DFT (PBEsol) predicts that the (11-20) surface of PbCdSeTe (R3m) (8.5 Å film) has an ionization potential of 4.79 eV.